* C12H7Cl2NO6 (space group Pc): r²SCAN+rVV10 hole mass along the b-axis 1.5 mₑ, c-axis hole effective mass 2.2 mₑ